Calculated properties

| Crystal | Space group | Case | lab value | Method | Electron work function [eV] |
|---|---|---|---|---|---|
| 51R-SiC | R3m | (10-11) surface, ending in SiC over SiC, SiC, SiC and Si9C9 | SiC (phase not stated): work function 3.5 eV (apparent (Richardson) work function, thermionic emission) | r²SCAN | 4.89 |
| Ti₂Mo₂C₃ (100) | C2/m | top layer TiMo, then 2 C | - | r²SCAN | 4.67 |
| SrCaSnN (150) | Cmcm | top layer Sn, then SrCa | - | r²SCAN | 2.85 |
| CaCo₂As₂ (001) | I4/mmm | top layer As, then 2 Co | - | r²SCAN | 4.87 |
| Sr₇Ru₆O₂₁ (101̄1) | R3 | top layer O, then O (out of SrO₂), RuO, SrO (out of SrO₂) and RuO | - | r²SCAN | 4.52 |
| ScNiB₄ (100) | Pbam | top layer B, then ScNiB₂ | - | r²SCAN | 4.80 |
| Ca₆Ag₃Ge₅ (201̄) | Cm | top layer Ca, then CaGe, Ca and Ge | - | r²SCAN | 2.62 |
| Fe₃Ir (100) | Fm3̄m | top layer 2 Fe, then FeIr | - | r²SCAN | 3.53 |
| Ti₃C₂N (001) | Immm | top layer a half layer of TiN, then TiC | - | r²SCAN | 2.99 |
| MoFe₂ Laves phase (0001) | P6₃/mmc | top layer Fe, then Mo | - | r²SCAN | 3.65 |
| FeCoSn4 | I422 | (101) surface, ending in Sn over Co | - | r²SCAN | 4.20 |
| Hf₃Ga₂Sb (010) | Pbcm | top layer Hf, then Sb | - | r²SCAN | 3.64 |
| Y2Ti3Si4 | P21/c | (010) surface, ending in YTi over Si | - | r²SCAN | 3.03 |
| Mg₆Pd (001) | Cmcm | top layer Mg₂Pd, then Mg | - | r²SCAN | 3.77 |
| CuAl (001) | Pnma | top layer CuAl, then CuAl | - | r²SCAN | 4.06 |
| LaScGa2Al2 | P-3m1 | (10-10) surface, ending in half a plane of LaSc over GaAl | - | r²SCAN | 2.97 |